With DFT-r2SCAN, we obtain for Th2Sc in Immm, no. 71 a density of 9.50 g/cm³, a cohesive energy of 5.27 eV/atom and a states at Fermi level of 1.542 per eV per atom.

Calculations on Au2SbO3 in C2/m, no. 12 with r2SCAN+rVV10 yield a density of 10.58 g/cm³, an energy above competing phases of 63 meV/atom, a cohesive energy of 3.99 eV/atom and a states at Fermi level of 0.17 per eV per atom.

With DFT-r2SCAN, we obtain for AlIrO3 in Pc, no. 7 a density of 9.01 g/cm³, an energy above competing phases of 90 meV/atom, a cohesive energy of 5.84 eV/atom and a states at Fermi level of 0.28 per eV per atom.

Calculations on AuGaTiS4 in P21/c, no. 14 with r2SCAN+rVV10 yield a density of 4.95 g/cm³, an energy above competing phases of 12 meV/atom, a cohesive energy of 4.38 eV/atom and a states at Fermi level of 0.06 per eV per atom.

Calculations on In3AlBi4 in P-42m, no. 111 with r2SCAN+rVV10 yield a density of 8.31 g/cm³, an energy above competing phases of 51 meV/atom, a cohesive energy of 2.71 eV/atom and a states at Fermi level of 0.23 per eV per atom.

Calculations on K2NaCr3H12 in C2/c with DFT-r2SCAN yield a density of 2.22 g/cm³, an energy above competing phases of 27 meV/atom and a cohesive energy of 2.45 eV/atom.

Calculations on ZrNbSi2 in P-1, no. 2 with DFT-r2SCAN yield a density of 6.02 g/cm³, an energy above competing phases of 126 meV/atom, a cohesive energy of 6.10 eV/atom and a states at Fermi level of 0.32 per eV per atom.

Calculations on CoAl2Se4 in P-421m, no. 113 with r2SCAN+rVV10 yield a density of 4.36 g/cm³, an energy above competing phases of 29 meV/atom and a cohesive energy of 4.10 eV/atom.

With r2SCAN+rVV10, we obtain for CoPtGa2Te6 in P21/m, no. 11 a density of 7.22 g/cm³, an energy above competing phases of 37 meV/atom, a cohesive energy of 3.54 eV/atom and a states at Fermi level of 0.22 per eV per atom.

With DFT-r2SCAN, we obtain for NiPd11Tl4H3 in P4mm a density of 12.73 g/cm³, an energy above competing phases of 36 meV/atom, a cohesive energy of 3.66 eV/atom and a states at Fermi level of 0.21 per eV per atom.

Calculations on lithium iron nitride in Ibam, no. 72 with DFT-r2SCAN yield a density of 3.16 g/cm³ and a cohesive energy of 3.73 eV/atom.

Calculations on ZnAlSbSe in Pca21, no. 29 with r2SCAN+rVV10 yield a density of 4.75 g/cm³, an energy above competing phases of 23 meV/atom and a cohesive energy of 3.24 eV/atom.

Calculations on Na4SrLa3Ta2V6O24 in R32, no. 155 with DFT-r2SCAN yield a density of 5.97 g/cm³, an energy above competing phases of 39 meV/atom, a cohesive energy of 6.20 eV/atom and a states at Fermi level of 0.21 per eV per atom.

Calculations on NaYVO4 in P-421m, no. 113 with r2SCAN+U yield a density of 4.45 g/cm³ and an energy above competing phases of 24 meV/atom.

Calculations on Cs8TeSe3 in Pm, no. 6 with DFT-r2SCAN yield a density of 4.21 g/cm³, an energy above competing phases of 7 meV/atom and a cohesive energy of 2.54 eV/atom.

Calculations on CaPtP2F2 in P21/c (no spin) with DFT-r2SCAN yield a density of 6.03 g/cm³ and a cohesive energy of 5.01 eV/atom.

Calculations on Ni2ZnAs2 in R3m, no. 160 with r2SCAN+rVV10 yield a density of 7.69 g/cm³, an energy above competing phases of 42 meV/atom, a cohesive energy of 3.77 eV/atom and a states at Fermi level of 0.43 per eV per atom.

With r2SCAN+rVV10, we obtain for MnSb2Se5 in R-3m, no. 166 a density of 5.83 g/cm³, an energy above competing phases of 65 meV/atom, a cohesive energy of 3.19 eV/atom and a states at Fermi level of 0.24 per eV per atom.

With r2SCAN+U, we obtain for NiGeWO6 in Pbcn, no. 60 a density of 7.46 g/cm³ and an energy above competing phases of 92 meV/atom.

Calculations on Ta2ON2 in Pbca, no. 61 with DFT-r2SCAN yield a density of 11.55 g/cm³, an energy above competing phases of 63 meV/atom and a cohesive energy of 7.45 eV/atom.

With DFT-r2SCAN, we obtain for BaSiBi in P1, no. 1 a density of 5.54 g/cm³, an energy above competing phases of 59 meV/atom, a cohesive energy of 3.67 eV/atom and a states at Fermi level of 0.04 per eV per atom.

Calculations on dicobalt nitride in Cmmm, no. 65 with DFT-r2SCAN yield a density of 7.72 g/cm³, an energy above competing phases of 183 meV/atom, a cohesive energy of 4.57 eV/atom and a states at Fermi level of 0.59 per eV per atom. As measured, Co2N (Pnnm) has a density of 7.66 g/cm³ (X-ray density).

With DFT-r2SCAN, we obtain for CrIrSi2 in P21 a density of 9.78 g/cm³, an energy above competing phases of 135 meV/atom, a cohesive energy of 5.39 eV/atom and a states at Fermi level of 0.25 per eV per atom.

With DFT-r2SCAN, we obtain for Mo3GaC2 in R-3m, no. 166 a density of 8.53 g/cm³, an energy above competing phases of 189 meV/atom, a cohesive energy of 5.80 eV/atom and a states at Fermi level of 0.69 per eV per atom.